| formula | symmetry | method | bulk modulus [GPa] |
|---|---|---|---|
| MgZnSiAl₂ | I4mm | PET-OMAD-S (machine-learned potential) | 68 |
| MgCd2Sc6In3 | C2/m | DFT (PBEsol) | 72 |